At the PBE level, AlGaO3 (space group R32, no. 155) (uniaxial [0001] strain of +1.2%) shows an energy relative to the unstrained cell of 1.302 meV/atom and a uniaxial stress, positive in tension of 3.972 GPa.